Computed values

crystal & case & functional & remark & principal value of A(⁶⁹Ga) closest to zero [MHz] & middle principal value of A(⁶⁹Ga) by magnitude [MHz] & largest-magnitude principal value of the ⁶⁹Ga hyperfine tensor [MHz] \\
\hline
monoclinic gallium sesquioxide & Fe$_{\mathrm{Ga}}$-In$_{\mathrm{Ga}}$, charge 0, spin 5/2, on the Ga site with 6 O at a mean 2.00 Å and the Ga site with 6 O at a mean 2.00 Å, about C1 symmetry, nucleus: Ga with 4 O at 1.82 to 1.85 Å, 3.35 Å from the atom with the most spin & HSE06 & the isotropic part lacks core polarization & 5.98 & 6.55 & 8.95 \\